Ni₂O(SO₄) in I4₁/amd by HSE06 => average altermagnetic spin splitting (HSE06) 0.120 eV
CsCeMnO3 in Cmcm by a test of r2SCAN+U's magnetic order (no splitting calculated) (remark: not an altermagnet) => average altermagnetic spin splitting (HSE06) 0.000 eV